DFT results

## Cl-covered Si(110), neutral N atom on Si's site, 1.25 nm² cell
r2SCAN+rVV10 results
remark: this method missed its lab check; includes the strain of a crowded layer
segregation energy from the sixth atomic layer to the top atomic layer, with that site's Cl gone to the gas as ½ Cl2 (negative if favourable): -1.17 eV